Computed values

Calculations on actinium chromium ruthenium oxide (AcCrRuO6) (C2, monoclinic) with r2SCAN+U yield a volume per atom of 13.5 Å3/atom.
With r2SCAN+rVV10, we obtain for potassium bismuth selenide (K2Bi8Se13) (C2/m, monoclinic) a volume per atom of 29.9 Å3/atom.
With r2SCAN meta-GGA, we obtain for Ca3Al2Sn2 (Immm) a volume per atom of 28.2 Å3/atom.
With r2SCAN meta-GGA, we obtain for calcium actinium zirconium oxide (CaAc2ZrO6) (P21/c, monoclinic) a volume per atom of 15.3 Å3/atom.